First-principles data

| formula | space group | case | method | remark | WF [eV] |
|---|---|---|---|---|---|
| CuIrCa$_4$ (001) | No. 15 | d$_{slab}$ = 5.3 Å | optB88-vdW | - | 2.28 |
| PdSeS | P3m1 | sheet, 2 layers | rev-vdW-DF2 | doubtful | 5.06 |
| Sc4CN | C2/m | (010) surface, 8.1 Å film | r2SCAN+D3(BJ) | - | 3.09 |
| Ga$_2$Ag$_7$Au$_2$ (010) | No. 12 | d$_{slab}$ = 8.0 Å | hybrid DFT (HSE06) | - | 4.26 |
| Hf3Ti2TaN6 | C2/m | (010) surface, 14.0 Å film | DFT-PBEsol | - | 3.30 |
| Ru$_3$W (100) | No. 139 | d$_{slab}$ = 7.6 Å | r2SCAN+SOC | - | 4.66 |
| AuV$_6$ (10-10) | No. 148 | d$_{slab}$ = 16.1 Å | hybrid DFT (HSE06) | - | 4.27 |
| Pd$_3$La$_3$Ge | - | (010) film, film thickness ~9 Å, plane indexed on the ordered lattice | DFT-PBEsol | - | 3.37 |
| AuScSi (11-20) | No. 187 | d$_{slab}$ = 6.3 Å | hybrid DFT (HSE06) | - | 4.40 |
| Mo$_2$W$_2$Nb$_3$ (10-11) | No. 166 | d$_{slab}$ = 3.8 Å | optPBE-vdW | - | 4.23 |
| ZnPtBa (11-20) | No. 194 | d$_{slab}$ = 4.4 Å | DFT-PBEsol | doubtful | 2.58 |
| Zr2NiZn3 | - | (10-10) film, about 9 Å thick (on the ordered crystal's own axes), with Li for the outermost Zn | hybrid DFT (HSE06) | doubtful | 3.35 |
| RhTaZr$_2$ (110) | No. 123 | d$_{slab}$ = 9.3 Å | vdW-DF3-opt2 | - | 4.18 |
| Cu2Al3 | P-3m1 | (11-20) surface, 8.2 Å film | DFT (LDA) | - | 4.62 |
| Mn$_2$NbHf (110) | No. 123 | d$_{slab}$ = 4.3 Å | DFT-PBEsol | - | 4.18 |
| Sc$_5$MgSe$_6$ (010) | No. 12 | d$_{slab}$ = 11.5 Å | DFT (r2SCAN) | - | 3.04 |
| AuTiZr$_2$ (110) | No. 123 | d$_{slab}$ = 6.6 Å | vdW-DF | - | 3.27 |
| Pd6SnTe2 | I4mm | (100) surface, 8.0 Å film | DFT (r2SCAN) | - | 4.65 |
| Mn$_3$Sc$_2$Ge (10-10) | No. 194 | d$_{slab}$ = 12.7 Å | DFT-PBEsol | - | 3.70 |
| Ti$_2$HfTe$_6$ | - | neutral antisite hafnium on the titanium sublattice in a sheet, 36-atom supercell | DFT (r2SCAN) | - | 4.97 |
| Zr$_3$Hf$_2$C$_2$N$_3$ (110) | No. 139 | d$_{slab}$ = 4.6 Å | DFT-PBEsol | - | 2.57 |
| InHf$_5$ (110) | No. 123 | d$_{slab}$ = 8.8 Å | rev-vdW-DF2 | - | 4.11 |
| Mo$_3$GeSi$_5$ (010) | No. 44 | d$_{slab}$ = 14.4 Å | hybrid DFT (HSE06) | - | 4.73 |
| MoScC$_2$ | - | (11-20) film, film thickness ~8 Å, plane indexed on the ordered lattice | DFT (r2SCAN) | - | 3.64 |